Simulation summary

| compound | symmetry | system | method | remark | result | measured |
|---|---|---|---|---|---|---|
| rock-salt strontium selenide | - | p-type carriers | HSE06 + SOC | - | Seebeck coefficient S at T = 900 K and doping concentration 1e+18 cm⁻³ 652 μV/K; Seebeck coefficient S at T = 900 K and doping concentration 1e+19 cm⁻³ 455 μV/K; Seebeck coefficient S at T = 900 K and doping concentration 1e+20 cm⁻³ 263 μV/K; Seebeck coefficient S at T = 900 K and doping concentration 1e+21 cm⁻³ 115 μV/K | - |
| NaInS2 | R-3m | - | r2SCAN | - | high-frequency dielectric constant 5.34; ε_ionic 8.42; index of refraction 2.31; optical anisotropy Δn 0.323; sub-bandgap reflectance 0.157; electronic polarizability 11.9 Å³ per formula unit | - |
| tetragonal Al2SbAs | #122 | - | r2SCAN | - | Fröhlich binding energy for holes 10 meV; Fröhlich polaron binding energy E_p (electron) 8 meV | - |
| trigonal ZnNiMnF6 | #163 | - | r2SCAN+U | without LO-TO splitting | maximum zone-center phonon frequency (no LO-TO splitting) 490 cm-1 | - |
| tetragonal HfNiAu | #107 | - | r2SCAN | - | a-axis resistivity at room temperature 12 μΩ-cm; resistivity ρ_c at room temperature 18 μΩ-cm | - |
| BiWSbO6 | C2 | holes | HSE06 + SOC | - | Seebeck coefficient S at T = 900 K and doping concentration 1e+18 cm⁻³ 756 μV/K; Seebeck coefficient S at T = 900 K and doping concentration 1e+19 cm⁻³ 558 μV/K; Seebeck coefficient S at T = 900 K and doping concentration 1e+20 cm⁻³ 360 μV/K; Seebeck coefficient S at T = 900 K and doping concentration 1e+21 cm⁻³ 165 μV/K | - |
| orthorhombic CuGeO3 | Pmma | - | HSE06 | - | high-frequency dielectric constant 3.49; index of refraction 1.87; optical anisotropy Δn 0.148; sub-bandgap reflectance 0.092; electronic polarizability 6.33 Å³ per formula unit | electronic permittivity = 3 (along y) |
| orthorhombic CdGeAsP | #24 | - | r2SCAN + SOC | The undoped crystal's own electrons and holes change the coefficient by 10 μV/K or more up to 10¹⁸ per cm³ at 900 K, and the second set's often at heavier doping and lower temperature too. Those values hang on the gap, and on giving electrons and holes the same relaxation time. r2SCAN usually makes a gap too narrow. HSE06 gives these bands a gap of 1.07 eV | equilibrium electron-hole pair density of the undoped crystal at 600 K 1.1e+16 cm^-3; equilibrium electron-hole pair density of the undoped crystal at 900 K 2.2e+17 cm^-3 | - |